{"compound": "indium zinc oxide (amorphous, 2 In per 1 Zn)", "system": "In atom (bonded to 5 O; 2.07 Å from the defect) at an O vacancy (charge +2; the missing O was bonded to 3 In and 1 Zn; nearest metals In at 2.1 Å, In at 2.2 Å, Zn at 2.3 Å, In at 2.7 Å and Zn at 3.2 Å)", "method": "r2SCAN", "remark": "not checked against measurements; a learned potential made the glass; includes a lasting rearrangement of the glass; without the cell's charged background, about 0.2 eV higher per unit of positive charge; with the core hole its sign may differ", "initial-state In 1s binding-energy shift (relative to its element's mean in the defect-free film) [eV]": 0.31, "initial-state In 1s binding-energy shift (relative to the same atom without the defect) [eV]": 0.37}
{"compound": "amorphous In-Ga-Zn oxide (In:Ga:Zn = 10:1:1)", "system": "In atom (bonded to 5 O; 2.83 Å from the defect) at an O vacancy holding one H (charge -1; as H on metal; the missing O was bonded to 2 In and 1 Ga; nearest metals Ga at 2.0 Å, In at 2.7 Å, In at 3.0 Å, In at 3.1 Å and In at 3.4 Å)", "method": "r2SCAN", "remark": "not checked against measurements; a learned potential made the glass; it may ionize in a larger cell; metals trap two of the electrons, and in HSE06 such forms are almost never as stable as charge +1; includes a lasting rearrangement of the glass; without the cell's charged background, about 0.2 eV higher per unit of positive charge; with the core hole its sign may differ", "initial-state In 1s binding-energy shift (relative to its element's mean in the defect-free film) [eV]": 0.50, "initial-state In 1s binding-energy shift (relative to the same atom without the defect) [eV]": 0.40}
{"compound": "amorphous InGaZnO4", "system": "In atom (bonded to 5 O; 2.27 Å from the defect) at an O vacancy (charge +2; the missing O was bonded to 3 In and 1 Zn; nearest metals Zn at 1.7 Å, In at 2.2 Å, In at 2.3 Å, Ga at 3.1 Å and Ga at 3.3 Å)", "method": "r2SCAN", "remark": "not checked against measurements; a learned potential made the glass; includes a lasting rearrangement of the glass; without the cell's charged background, about 0.2 eV higher per unit of positive charge; with the core hole its sign may differ", "initial-state In 1s binding-energy shift (relative to its element's mean in the defect-free film) [eV]": 0.28, "initial-state In 1s binding-energy shift (relative to the same atom without the defect) [eV]": -0.14}
{"compound": "amorphous InGaZnO_x (In/Ga/Zn molar ratio 5/1/6)", "system": "In atom (bonded to 5 O; 3.98 Å from the defect) (the higher in shift of 2 such) at an O vacancy holding two H (charge 0; as two H on metals; the missing O was bonded to 3 In; nearest metals In at 2.0 Å, In at 2.4 Å, In at 2.5 Å, In at 2.6 Å and In at 3.1 Å)", "method": "r2SCAN", "remark": "not checked against measurements; a learned potential made the glass; includes a lasting rearrangement of the glass; with the core hole its sign may differ", "initial-state In 1s binding-energy shift (relative to its element's mean in the defect-free film) [eV]": 0.56, "initial-state In 1s binding-energy shift (relative to the same atom without the defect) [eV]": 0.05}
{"compound": "indium gallium oxide (amorphous, 1 In per 1 Ga)", "system": "In atom (bonded to 4 O; 3.78 Å from the defect) at an O vacancy (charge 0; the missing O was bonded to 1 In and 2 Ga; nearest metals Ga at 1.6 Å, In at 2.2 Å, Ga at 3.1 Å, Ga at 3.7 Å and In at 3.8 Å)", "method": "r2SCAN", "remark": "not checked against measurements; a learned potential made the glass; with the core hole its sign may differ", "initial-state In 1s binding-energy shift (relative to its element's mean in the defect-free film) [eV]": -0.28, "initial-state In 1s binding-energy shift (relative to the same atom without the defect) [eV]": 0.05}
{"compound": "amorphous InGaZnO_x (In/Ga/Zn molar ratio 3/1/2)", "system": "In atom (bonded to 5 O; to 6 O without the defect; 2.46 Å from the defect) at an O vacancy (charge +2; the missing O was bonded to 3 In and 1 Ga; nearest metals Ga at 2.2 Å, In at 2.3 Å, In at 2.4 Å, In at 2.5 Å and Zn at 3.2 Å)", "method": "r2SCAN", "remark": "not checked against measurements; a learned potential made the glass; without the cell's charged background, about 0.2 eV higher per unit of positive charge; with the core hole its sign may differ", "initial-state In 1s binding-energy shift (relative to its element's mean in the defect-free film) [eV]": 0.25, "initial-state In 1s binding-energy shift (relative to the same atom without the defect) [eV]": 0.48}
{"compound": "amorphous InGaZnO_x (In/Ga/Zn molar ratio 4/1/1)", "system": "In atom (bonded to 5 O; 3.78 Å from the defect) at an O vacancy (charge +2; the missing O was bonded to 3 In and 1 Ga; nearest metals Ga at 2.1 Å, In at 2.5 Å, In at 2.5 Å, In at 2.6 Å and Zn at 2.8 Å)", "method": "r2SCAN", "remark": "not checked against measurements; a learned potential made the glass; without the cell's charged background, about 0.2 eV higher per unit of positive charge; with the core hole its sign may differ", "initial-state In 1s binding-energy shift (relative to its element's mean in the defect-free film) [eV]": 0.32, "initial-state In 1s binding-energy shift (relative to the same atom without the defect) [eV]": 0.21}
{"compound": "amorphous InGaZnO_x (In/Ga/Zn molar ratio 4/2/3)", "system": "In atom (bonded to 5 O; 3.79 Å from the defect) at interstitial H (charge +1; as a hydroxyl; nearest metals Zn at 2.4 Å, In at 2.5 Å, Zn at 2.5 Å, In at 2.6 Å and In at 2.6 Å)", "method": "r2SCAN", "remark": "not checked against measurements; a learned potential made the glass; without the cell's charged background, about 0.2 eV higher per unit of positive charge; with the core hole its sign may differ", "initial-state In 1s binding-energy shift (relative to its element's mean in the defect-free film) [eV]": -0.03, "initial-state In 1s binding-energy shift (relative to the same atom without the defect) [eV]": 0.01}